Calculations on an extra Zn atom in amorphous Al2O3 (charge 0, mean over cells' lowest sites) with r²SCAN+rVV10 on r²SCAN geometries (remark: not checked against measurements; a learned potential made the glass) yield an incorporation energy with respect to bulk Zn of 1.74 eV and a formation energy with μ_Zn set to the energy of an isolated Zn atom of 0.05 eV. With RPBE on rescaled r²SCAN geometries, we obtain for the bound vacancy–bromine pair in cubic Rh (Fm-3m) (Br coordination: 12 Rh, incl. E_f(vacancy), Br source: Br2 gas) (remark: not checked against measurements) a dissolution energy neglecting zero-point vibrations of 3.10 eV and a solution energy including r2SCAN zero-point energy of 3.10 eV. Calculations on amorphous BN (sp²-bonded) containing one interstitial Sn atom (+2 charge state, Fermi level at the middle of the gap, averaged over supercells using the most stable site in each) with PBEsol on r²SCAN geometries (remark: not checked against measurements; the glass is a bond-switching model; the glass settled further in some cells) yield an incorporation energy with respect to bulk Sn of 0.82 eV and a formation energy with μ_Sn set to the energy of an isolated Sn atom of -2.74 eV. Calculations on Rh interstitial in hydrogenated amorphous silicon carbonitride (a-SiCN:H, 39 at.% H) (+1 charge state, Fermi level at the middle of the gap, averaged over supercells using the most stable site in each) with DD-PBE0 on r²SCAN geometries (remark: not checked against measurements; the glass is a bond-switching model; the glass settled further in some cells) yield a formation energy with μ_Rh set to the energy of an isolated Rh atom of -2.74 eV. With r²SCAN on r²SCAN+rVV10 geometries, we obtain for one triplet O2 molecule in fluorosilicate glass (SiOF) with 7 atomic percent fluorine (model composition Si36F8O68) (lowest-energy site in one cell, centered 3.15 Å from the nearest atom of the pristine glass, shortest O–O contact 3.05 Å) (remark: not checked against measurements; the glass is a bond-switching model; the search can miss sites where the gas takes an electron or reacts) a dissolution energy (referenced to the free gas, negative if favorable) of -0.10 eV. With PBEsol on rescaled r²SCAN geometries, we obtain for interstitial O in TiB2 (P6/mmm) (most stable site, O next to 1 B, O taken from O2 gas) (remark: not checked against measurements) a dissolution energy neglecting zero-point vibrations of 2.36 eV and a solution energy including r2SCAN zero-point energy of 2.45 eV. With DFT (r2SCAN), we obtain for the Si interstitial in hexagonal NbN (P-6m2) (remark: not checked against measurements) an E_sol(Si) vs. bulk Si of 8.37 eV. Calculations on an excess La atom in non-crystalline Si2N2O (+3 charge state, Fermi level at the middle of the gap, averaged over supercells using the most stable site in each) with HSE06 on r²SCAN geometries (remark: not checked against measurements; a learned potential made the glass; the guest binds to a flaw of the glass in some cells) yield a formation energy with μ_La set to the energy of an isolated La atom of -4.56 eV. Calculations on P bound to the Ni vacancy in cubic NiAl (Pm-3m) (P coordinated by 8 Al and 6 Ni, vacancy formation energy included, P referenced to P2 gas and removed Ni to elemental Ni) with DFT (r2SCAN) (remark: not checked against measurements) yield a dissolution energy neglecting zero-point vibrations of 1.29 eV and a zero-point-corrected energy of solution ΔE_sol of 1.31 eV. With DD-PBE0 on r²SCAN geometries, we obtain for an excess Ru atom in non-crystalline LaAlO3 (+3 charge state, Fermi level at the middle of the gap, averaged over supercells using the most stable site in each) (remark: not checked against measurements; a learned potential made the glass) a formation energy with μ_Ru set to the energy of an isolated Ru atom of -2.93 eV. With DFT (r2SCAN), we obtain for a single Ru interstitial in a-C:H with 36% H content (+2 charge state, Fermi level at the middle of the gap, averaged over supercells using the most stable site in each) (remark: not checked against measurements; the glass is a bond-switching model) an incorporation energy with respect to bulk Ru of 5.50 eV and a formation energy with μ_Ru set to the energy of an isolated Ru atom of -0.78 eV. Calculations on an excess Be atom in non-crystalline Si3N4 (+2 charge state, Fermi level at the middle of the gap, averaged over supercells using the most stable site in each) with PBEsol on r²SCAN geometries (remark: not checked against measurements; a learned potential made the glass; the guest binds to a flaw of the glass in some cells) yield an incorporation energy with respect to bulk Be of -0.41 eV and a formation energy with μ_Be set to the energy of an isolated Be atom of -4.39 eV.